orthorhombic IrTiO4 (Cmmm, #65), under uniaxial strain of +1.5% in the [001] direction, other dimensions fixed
functional: DFT-PBEsol
mean NN distance: 1.978 Å
minimum first-shell coordination distance d_min of Ir: 1.975 Å
longest Ir–neighbour distance in the first coordination sphere: 1.988 Å

rhombohedral NbGaCGe (R3m, #160), in the GaVCGe lattice
functional: DFT-PBE
mean NN distance: 2.095 Å
mean distance between the niobium site and the 3 closest atoms: 2.036 Å

trigonal ordered In0.375Ga0.625Te0.375Se0.625 (P3m1, #156), biaxially strained by +1.6% in the (11-20) plane, cell otherwise fixed
functional: PBE+D3(BJ)
mean NN distance: 2.599 Å
minimum first-shell coordination distance d_min of Se: 2.546 Å
longest Se–neighbour distance in the first coordination sphere: 2.666 Å

tetragonal Ti2NbSr3O9 (P4/mmm, #123), biaxially strained by -4.5% in the (001) plane, cell otherwise fixed
functional: DFT-PBE
mean NN distance: 2.073 Å
minimum first-shell coordination distance d_min of Nb: 1.904 Å
longest Nb–neighbour distance in the first coordination sphere: 2.010 Å